DFT results

lanthanum-doped wurtzite GaN (25% of cation sites), no applied stress, one SQS realization with cell contents Ga36La12N48, uniformly poled (one domain)
functional: PBEsol
remark: the same calculation in r2SCAN+rVV10 missed its lab check
piezoelectric tensor component d33: 9.3 pm/V
piezoelectric tensor component d31: -5.3 pm/V
piezoelectric tensor component d15: -10.8 pm/V
thin-film piezoelectric coefficient d33,f along c, substrate-clamped: 4.78 pm/V

alpha-quartz silicon dioxide, Sn replacing Si (SnSi), charge -1, spin 1/2, about C1 symmetry, nucleus: O with 1 Si at 1.58 Å and 1 Sn at 1.98 Å, 1.98 Å from the atom with the most spin
functional: HSE06
remark: a lower, rearranged state exists
smallest-magnitude principal value of the ¹⁷O hyperfine tensor: -39.8 MHz
¹⁷O HFC principal value Aii (second largest in magnitude): -40.0 MHz
largest-magnitude principal value of the ¹⁷O hyperfine tensor: -58.7 MHz
core spin-polarisation contribution to A_iso(¹⁷O): 4.07 MHz